DFT results

DFT (r2SCAN) run on amorphous InGaZnO4 of low density (4.75 g/cm³), Ga atom (bonded to 5 O; 3.35 Å from the defect) at an O vacancy holding one H (charge +1; as H on metal; the missing O was bonded to 1 In, 1 Ga and 2 Zn; nearest metals Zn at 1.7 Å, Zn at 1.9 Å, Ga at 2.2 Å, In at 2.5 Å and Zn at 3.1 Å) (remark: not checked against measurements; a learned potential made the glass; without the cell's charged background, about 0.2 eV higher per unit of positive charge; with the core hole its sign may differ) finished: initial-state Ga 1s core-level binding energy shift relative to the Ga average in the defect-free film = -0.06 eV, initial-state Ga 1s core-level binding energy shift relative to the same atom in the defect-free structure = 0.05 eV